Simulation summary

Task: estimate the B3LYP-D4/C-PCM with 12 explicit outer waters result for [Sn(NH2OH)(H2O)4]²⁺ in aqueous solution (roughly square pyramidal, singlet, ligand bound by 1 O on N, protonated at amine N; ligand, in any protonation state: hydroxylamine).
Answer: mean bond length from Sn to the ligand's O on N 2.237 Å, mean Sn–O(aqua) distance 2.536 Å, number of H-bonds donated to outer-shell waters 9 and number of H-bonds accepted by the solute from the outer waters 2